Calculated properties

## Mg2 Rh1 [#189], silver substitutional on magnesium (Ag_{Mg}) (12-fold site), 1 in every 18 substituted
DFT-r2SCAN results
ΔE_sub: 0.7 eV